{"formula": "rhombohedral SnCSi₆", "sg": "R3m, No. 160", "xc": "GGA-PBE", "mean density of states in a window of roughly ±0.4 eV centred on E_F [states/eV per atom]": 0.142}
{"formula": "MoReS2Te2", "sg": "Imm2", "case": "Bi substituting for Re, 1 in 4", "xc": "r²SCAN", "mean density of states in a window of roughly ±0.4 eV centred on E_F [states/eV per atom]": 0.404}
{"formula": "orthorhombic VMoB₄", "sg": "Pmmm, No. 47", "xc": "PW91", "mean density of states in a window of roughly ±0.4 eV centred on E_F [states/eV per atom]": 0.449}
{"formula": "rhombohedral CuZnO₂", "sg": "R3m, No. 160", "case": "point defect In_Zn, 14.3% In doping", "xc": "vdW-DF-cx", "mean density of states in a window of roughly ±0.4 eV centred on E_F [states/eV per atom]": 0.585}
{"formula": "PtHg4", "sg": "Im-3m", "xc": "TPSS", "mean density of states in a window of roughly ±0.4 eV centred on E_F [states/eV per atom]": 0.201}
{"formula": "hexagonal La₅Pb₃", "sg": "P6₃/mcm, No. 193", "case": "point defect Cd_Pb, 16.7% Cd doping", "xc": "GGA-PBE", "mean density of states in a window of roughly ±0.4 eV centred on E_F [states/eV per atom]": 1.268}
{"formula": "cubic Sr₃Li", "sg": "Fm-3m, No. 225", "xc": "LDA (VWN)", "mean density of states in a window of roughly ±0.4 eV centred on E_F [states/eV per atom]": 1.120}
{"formula": "trigonal Ti₄Al₂CN", "sg": "P-3m1, No. 164", "xc": "AM05", "mean density of states in a window of roughly ±0.4 eV centred on E_F [states/eV per atom]": 0.420}